Q: What does r2SCAN give for the Ti-Mo-Al compound Ti2MoAl2 [C2/m]?
A: The lattice parameter a is 12.92 Å, the b is 4.427 Å, the c-axis lattice parameter is 2.834 Å, the density ρ is 5.135 g/cm^3, the average nearest-neighbor distance ⟨dNN⟩ is 2.631 Å and the β (conventional cell) is 101.5 deg.

Task: estimate the PBEsol result for Ti2Mo2C3 [C2/m] (on the lattice of Ti2Cr2C3) (remark: without LO-TO splitting).
Answer: highest Γ-point phonon frequency 1025 1/cm

Task: estimate the HSE06 result for Mn [R-3m] (+1% biaxial strain in the (0001) plane) (remark: without LO-TO splitting).
Answer: highest Γ-point phonon frequency 275 1/cm

Q: What does rVV10 give for the hafnium indium nitride HfIn3N4 [Pm-3m] (+1.6% biaxial strain in the (110) plane)?
A: The N(E) within ~0.2 eV of EF is 0.276 states/eV per atom, the strain energy is 4.982 meV/atom and the mean in-plane stress (negative in compression) is 3.891 GPa.

Q: What does HSE06 give for Sc2InS [R-3m]?
A: The formation energy from the elements is -1.29 eV per atom.

Q: What does PET-OMAD-S (machine-learned potential) give for the Ti-Cd-In compound Ti10CdIn [C2/m] (remark: doubtful: it relaxed to a cell whose proportions differ from the given one's by over 8%; without LO-TO splitting)?
A: The highest Γ-point phonon frequency is 258 1/cm.

Task: estimate the LDA (VWN)+SOC result for LaH2Br [R-3m] (at 3 GPa).
Answer: calculated VBM–CBM gap 2.06 eV

Q: What does evGW@r2SCAN give for As2BaGeO8 [C2/m] (-3% biaxial strain in the (001) plane)?
A: The calculated minimum direct band gap is 6.932 eV.

Q: What does r2SCAN give for Mg4O3S [Amm2]?
A: The average volume per atom is 14.7 A^3/atom.

Q: What does PBEsol give for Ga2Ge2O7 [C2/m]?
A: The hole effective mass (harmonic mean over directions) is 1.877 m_0, the polycrystalline shear modulus in the Voigt-Reuss-Hill approximation is 56.55 GPa, the Hill-averaged Young's modulus is 151.4 GPa, the Hill-averaged Poisson ratio is 0.338 and the vL (polycrystal) is 6.625 km s⁻¹.

Task: estimate the LDA result for LaZnSi [P-6m2].
Answer: N(E) within ~0.4 eV of EF 0.676 states/eV per atom

Q: What does LDA give for LuScSe2O6F2 [Pm]?
A: The calculated VBM–CBM gap is 3.73 eV.